PtSSe [P3m1] (+1% uniaxial strain along [1-100]) was studied in PBE+D3(BJ), where its mean transverse strain equals -0.388 %. Mo2NbNi [Fm-3m] was studied in MACE-MPA-0 (machine-learned potential), where its shear modulus (Hill average) equals 33.58 GPa, its Young's modulus (Hill average) equals 96.07 GPa, its elastic constant C11 equals 241.9 GPa, its elastic constant C12 equals 225.2 GPa, its elastic constant C44 equals 76.54 GPa and its Poisson's ratio (Hill average) equals 0.431. GaAlCu2O4 [P-3m1] was studied in DFT (r2SCAN), where its elastic constant C33 equals 556.9 GPa, its elastic constant C44 equals 36.86 GPa, its Poisson's ratio (Hill average) equals 0.316, its longitudinal speed of sound in a polycrystal equals 7.018 km/s, its transverse speed of sound in a polycrystal equals 3.643 km/s and its elastic Debye temperature equals 556.2 K. Within HSE06@PBE, perovskite CdCsF3 (+1.2% shear strain between [001] and [110]) is found to have a calculated smallest direct gap of 6.316 eV. PbTiBa2O6 [P4/mmm] was studied in DFT (PBE), where its lattice constant a equals 5.888 Å, its lattice constant c equals 4.209 Å, its density equals 7.121 g/cm³ and its mean distance to the nearest neighbour equals 2.205 Å. Within DFT (PBEsol), Ge2Sn3Si3 [R3m] (at 1 GPa) is found to have a density of states at the Fermi level of 0.037 states/eV per atom. Ga7N3As3P [R3m] was studied in DFT (LDA), where its volume equals 17 Å³ per atom. BiCoO3 [R3c] (-2% biaxial strain in the (0001) plane) was studied in DFT (PBEsol) (remark: doubtful: the average over energy may be far from the value at the Fermi level itself, and can even change the other way), where its density of states within about 0.2 eV of the Fermi level equals 0.343 states/eV per atom.